We ran r2SCAN+D3(BJ) on monoclinic ReMo<sub>2</sub>S<sub>4</sub>Se<sub>2</sub> (#8) (+0.75% (001) biaxial strain) and found that its V/N is 19 Å^3/atom.